{"compound": "Cs3OsH7", "space_group": "Fmm2", "method": "DFT-r2SCAN", "effective mass of electrons [m0]": 0.60}
{"compound": "Ag2 Ge1 Hg1 S2 Se2", "space_group": "C2", "method": "r2SCAN+rVV10", "effective mass of electrons [m0]": 0.14}
{"compound": "Cd2 Na3 O6 Tc1", "space_group": "C2/m", "method": "DFT-r2SCAN", "effective mass of electrons [m0]": 4.40}
{"compound": "Cl4 Co1 Pd1", "space_group": "C2/c", "method": "r2SCAN+U+rVV10", "effective mass of electrons [m0]": 2.10}
{"compound": "B2 O6 Zn3", "space_group": "C2/c", "method": "DFT-r2SCAN", "effective mass of electrons [m0]": 0.45}
{"compound": "Ge1 Te6 Ti1", "space_group": "C2/m", "method": "r2SCAN+rVV10", "effective mass of electrons [m0]": 0.29}
{"compound": "Rb2BeO2", "space_group": "P21/c", "method": "DFT-r2SCAN", "effective mass of electrons [m0]": 0.43}
{"compound": "Ce2 Pr1 S6 Tl3", "space_group": "C2/m", "method": "r2SCAN+rVV10", "effective mass of electrons [m0]": 7.30}